Simulation summary

We ran Boltzmann equation in r2SCAN, with Os's mass set to 101.1 on cubic OsGe [P2$_{1}$3, no. 198] (temperature: 300, mass of: Os, mass: 101.1) and found that its relative coherence contribution to the lattice thermal conductivity at 300 K (BTE, r2SCAN, one element's mass changed) is 1.47 %, its relative weight of four-phonon processes in the scattering of heat-conducting phonons at 300 K after changing the mass of one atomic species (r2SCAN Boltzmann transport) is 4.5 %, its phonon mean free path at 50% cumulative lattice thermal conductivity at 300 K (BTE, r2SCAN, one element's mass changed) is 42.0 nm, its a-axis lattice thermal conductivity κ$_{lat}$ at 300 K with mass substitution on one element (r2SCAN, phonon BTE) is 10.84 W/m·K, its b-direction κ$_{ph}$ at 300 K from the Peierls–Boltzmann equation at the r²SCAN level, with one element assigned a different atomic mass is 10.84 W/m·K and its phonon thermal conductivity in the c direction at 300 K from the BTE with r2SCAN force constants and one element assigned a different mass is 10.84 W/m·K.
We ran Boltzmann equation in r2SCAN, with Cd's mass set to 65.4 on tetragonal GaCd$_{2}$CuSe$_{4}$ [I$\bar{4}$2m, no. 121] (temperature: 300, grain: 20, mass of: Cd, mass: 65.4) and found that its relative coherence contribution to the lattice thermal conductivity at 300 K (BTE, r2SCAN, one element's mass changed) is 3.72 %, its relative weight of four-phonon processes in the scattering of heat-conducting phonons at 300 K after changing the mass of one atomic species (r2SCAN Boltzmann transport) is 16.7 %, its phonon mean free path at 50% cumulative lattice thermal conductivity at 300 K (BTE, r2SCAN, one element's mass changed) is 66.4 nm, its a-axis lattice thermal conductivity κ$_{lat}$ at 300 K with mass substitution on one element (r2SCAN, phonon BTE) is 3.97 W/m·K, its b-direction κ$_{ph}$ at 300 K from the Peierls–Boltzmann equation at the r²SCAN level, with one element assigned a different atomic mass is 3.97 W/m·K and its phonon thermal conductivity in the c direction at 300 K from the BTE with r2SCAN force constants and one element assigned a different mass is 3.82 W/m·K.
We ran Boltzmann equation in r2SCAN+rVV10, with Si's mass set to 107.2 on SiTe [Cmc21] (temperature: 300, mass of: Si, mass: 107.2) and found that its relative coherence contribution to the lattice thermal conductivity at 300 K (BTE, r2SCAN, one element's mass changed) is 0.27 %, its relative weight of four-phonon processes in the scattering of heat-conducting phonons at 300 K after changing the mass of one atomic species (r2SCAN Boltzmann transport) is 10.8 %, its phonon mean free path at 50% cumulative lattice thermal conductivity at 300 K (BTE, r2SCAN, one element's mass changed) is 45.4 nm, its a-axis lattice thermal conductivity κ$_{lat}$ at 300 K with mass substitution on one element (r2SCAN, phonon BTE) is 11.72 W/m·K, its b-direction κ$_{ph}$ at 300 K from the Peierls–Boltzmann equation at the r²SCAN level, with one element assigned a different atomic mass is 1.32 W/m·K and its phonon thermal conductivity in the c direction at 300 K from the BTE with r2SCAN force constants and one element assigned a different mass is 12.32 W/m·K.
We ran Boltzmann equation in r2SCAN, with Hf's mass set to 69.7 on orthorhombic calcium hafnium oxide [Pnma, no. 62] (temperature: 300, mass of: Hf, mass: 69.7) and found that its relative coherence contribution to the lattice thermal conductivity at 300 K (BTE, r2SCAN, one element's mass changed) is 12.64 %, its relative weight of four-phonon processes in the scattering of heat-conducting phonons at 300 K after changing the mass of one atomic species (r2SCAN Boltzmann transport) is 13.5 %, its phonon mean free path at 50% cumulative lattice thermal conductivity at 300 K (BTE, r2SCAN, one element's mass changed) is 23.7 nm, its a-axis lattice thermal conductivity κ$_{lat}$ at 300 K with mass substitution on one element (r2SCAN, phonon BTE) is 5.20 W/m·K, its b-direction κ$_{ph}$ at 300 K from the Peierls–Boltzmann equation at the r²SCAN level, with one element assigned a different atomic mass is 5.98 W/m·K and its phonon thermal conductivity in the c direction at 300 K from the BTE with r2SCAN force constants and one element assigned a different mass is 5.89 W/m·K.
We ran Boltzmann equation in r2SCAN, with As's mass set to 31 on monoclinic Be$_{2}$Ge$_{2}$AsP$_{3}$ [C2, no. 5] (temperature: 300, mass of: As, mass: 31.0) and found that its relative coherence contribution to the lattice thermal conductivity at 300 K (BTE, r2SCAN, one element's mass changed) is 0.14 %, its relative weight of four-phonon processes in the scattering of heat-conducting phonons at 300 K after changing the mass of one atomic species (r2SCAN Boltzmann transport) is 5.3 %, its phonon mean free path at 50% cumulative lattice thermal conductivity at 300 K (BTE, r2SCAN, one element's mass changed) is 442.4 nm, its a-axis lattice thermal conductivity κ$_{lat}$ at 300 K with mass substitution on one element (r2SCAN, phonon BTE) is 58.14 W/m·K, its b-direction κ$_{ph}$ at 300 K from the Peierls–Boltzmann equation at the r²SCAN level, with one element assigned a different atomic mass is 56.76 W/m·K and its phonon thermal conductivity in the c direction at 300 K from the BTE with r2SCAN force constants and one element assigned a different mass is 54.04 W/m·K.
When monoclinic Be$_{5}$Te$_{3}$Se$_{2}$ [C2, no. 5] (temperature: 300, mass of: Se, mass: 32.1) is calculated with Boltzmann equation in r2SCAN, with Se's mass set to 32.1, the relative coherence contribution to the lattice thermal conductivity at 300 K (BTE, r2SCAN, one element's mass changed) is 0.33 %, the relative weight of four-phonon processes in the scattering of heat-conducting phonons at 300 K after changing the mass of one atomic species (r2SCAN Boltzmann transport) is 3.7 %, the phonon mean free path at 50% cumulative lattice thermal conductivity at 300 K (BTE, r2SCAN, one element's mass changed) is 331.2 nm, the a-axis lattice thermal conductivity κ$_{lat}$ at 300 K with mass substitution on one element (r2SCAN, phonon BTE) is 28.13 W/m·K, the b-direction κ$_{ph}$ at 300 K from the Peierls–Boltzmann equation at the r²SCAN level, with one element assigned a different atomic mass is 27.72 W/m·K and the phonon thermal conductivity in the c direction at 300 K from the BTE with r2SCAN force constants and one element assigned a different mass is 29.04 W/m·K.
When tetragonal In$_{2}$BeCd$_{4}$Te$_{8}$ [I$\bar{4}$m2, no. 119] (temperature: 300, mass of: Cd, mass: 200.6) is calculated with Boltzmann equation in r2SCAN+rVV10, with Cd's mass set to 200.6, the relative coherence contribution to the lattice thermal conductivity at 300 K (BTE, r2SCAN, one element's mass changed) is 3.32 %, the relative weight of four-phonon processes in the scattering of heat-conducting phonons at 300 K after changing the mass of one atomic species (r2SCAN Boltzmann transport) is 14.5 %, the phonon mean free path at 50% cumulative lattice thermal conductivity at 300 K (BTE, r2SCAN, one element's mass changed) is 53.8 nm, the a-axis lattice thermal conductivity κ$_{lat}$ at 300 K with mass substitution on one element (r2SCAN, phonon BTE) is 2.21 W/m·K, the b-direction κ$_{ph}$ at 300 K from the Peierls–Boltzmann equation at the r²SCAN level, with one element assigned a different atomic mass is 2.21 W/m·K and the phonon thermal conductivity in the c direction at 300 K from the BTE with r2SCAN force constants and one element assigned a different mass is 2.32 W/m·K.
When orthorhombic Cd$_{5}$SeS$_{4}$ [Cmc2$_{1}$, no. 36] (temperature: 300, mass of: Se, mass: 32.1) is calculated with Boltzmann equation in r2SCAN, with Se's mass set to 32.1, the relative coherence contribution to the lattice thermal conductivity at 300 K (BTE, r2SCAN, one element's mass changed) is 4.00 %, the relative weight of four-phonon processes in the scattering of heat-conducting phonons at 300 K after changing the mass of one atomic species (r2SCAN Boltzmann transport) is 32.5 %, the phonon mean free path at 50% cumulative lattice thermal conductivity at 300 K (BTE, r2SCAN, one element's mass changed) is 164.9 nm, the a-axis lattice thermal conductivity κ$_{lat}$ at 300 K with mass substitution on one element (r2SCAN, phonon BTE) is 7.72 W/m·K, the b-direction κ$_{ph}$ at 300 K from the Peierls–Boltzmann equation at the r²SCAN level, with one element assigned a different atomic mass is 8.10 W/m·K and the phonon thermal conductivity in the c direction at 300 K from the BTE with r2SCAN force constants and one element assigned a different mass is 9.73 W/m·K.
When tetragonal Al$_{2}$CuAgS$_{4}$ [I$\bar{4}$2m, no. 121] (temperature: 300, mass of: Al, mass: 85.7) is calculated with Boltzmann equation in r2SCAN+rVV10, with Al's mass set to 85.7, the relative coherence contribution to the lattice thermal conductivity at 300 K (BTE, r2SCAN, one element's mass changed) is 4.54 %, the relative weight of four-phonon processes in the scattering of heat-conducting phonons at 300 K after changing the mass of one atomic species (r2SCAN Boltzmann transport) is 21.9 %, the phonon mean free path at 50% cumulative lattice thermal conductivity at 300 K (BTE, r2SCAN, one element's mass changed) is 38.3 nm, the a-axis lattice thermal conductivity κ$_{lat}$ at 300 K with mass substitution on one element (r2SCAN, phonon BTE) is 3.46 W/m·K, the b-direction κ$_{ph}$ at 300 K from the Peierls–Boltzmann equation at the r²SCAN level, with one element assigned a different atomic mass is 3.46 W/m·K and the phonon thermal conductivity in the c direction at 300 K from the BTE with r2SCAN force constants and one element assigned a different mass is 2.11 W/m·K.
We ran Boltzmann equation in r2SCAN, with N's mass set to 56 on orthorhombic SnZn$_{2}$SiN$_{4}$ [Pmn2$_{1}$, no. 31] (temperature: 300, mass of: N, mass: 56.0) and found that its relative coherence contribution to the lattice thermal conductivity at 300 K (BTE, r2SCAN, one element's mass changed) is 0.62 %, its relative weight of four-phonon processes in the scattering of heat-conducting phonons at 300 K after changing the mass of one atomic species (r2SCAN Boltzmann transport) is 3.5 %, its phonon mean free path at 50% cumulative lattice thermal conductivity at 300 K (BTE, r2SCAN, one element's mass changed) is 198.7 nm, its a-axis lattice thermal conductivity κ$_{lat}$ at 300 K with mass substitution on one element (r2SCAN, phonon BTE) is 27.73 W/m·K, its b-direction κ$_{ph}$ at 300 K from the Peierls–Boltzmann equation at the r²SCAN level, with one element assigned a different atomic mass is 22.05 W/m·K and its phonon thermal conductivity in the c direction at 300 K from the BTE with r2SCAN force constants and one element assigned a different mass is 29.23 W/m·K.
When orthorhombic CdAsP [I2$_{1}$2$_{1}$2$_{1}$, no. 24] (temperature: 300, mass of: Cd, mass: 65.4) is calculated with Boltzmann equation in r2SCAN, with Cd's mass set to 65.4, the relative coherence contribution to the lattice thermal conductivity at 300 K (BTE, r2SCAN, one element's mass changed) is 1.91 %, the relative weight of four-phonon processes in the scattering of heat-conducting phonons at 300 K after changing the mass of one atomic species (r2SCAN Boltzmann transport) is 7.8 %, the phonon mean free path at 50% cumulative lattice thermal conductivity at 300 K (BTE, r2SCAN, one element's mass changed) is 52.6 nm, the a-axis lattice thermal conductivity κ$_{lat}$ at 300 K with mass substitution on one element (r2SCAN, phonon BTE) is 7.55 W/m·K, the b-direction κ$_{ph}$ at 300 K from the Peierls–Boltzmann equation at the r²SCAN level, with one element assigned a different atomic mass is 3.90 W/m·K and the phonon thermal conductivity in the c direction at 300 K from the BTE with r2SCAN force constants and one element assigned a different mass is 4.65 W/m·K.
When hexagonal indium(II) telluride [P6$_{3}$/mmc, no. 194] (temperature: 300, mass of: In, mass: 69.7) is calculated with Boltzmann equation in r2SCAN+rVV10, with In's mass set to 69.7, the relative coherence contribution to the lattice thermal conductivity at 300 K (BTE, r2SCAN, one element's mass changed) is 0.46 %, the relative weight of four-phonon processes in the scattering of heat-conducting phonons at 300 K after changing the mass of one atomic species (r2SCAN Boltzmann transport) is 19.8 %, the phonon mean free path at 50% cumulative lattice thermal conductivity at 300 K (BTE, r2SCAN, one element's mass changed) is 85.9 nm, the a-axis lattice thermal conductivity κ$_{lat}$ at 300 K with mass substitution on one element (r2SCAN, phonon BTE) is 8.83 W/m·K, the b-direction κ$_{ph}$ at 300 K from the Peierls–Boltzmann equation at the r²SCAN level, with one element assigned a different atomic mass is 8.83 W/m·K and the phonon thermal conductivity in the c direction at 300 K from the BTE with r2SCAN force constants and one element assigned a different mass is 1.37 W/m·K.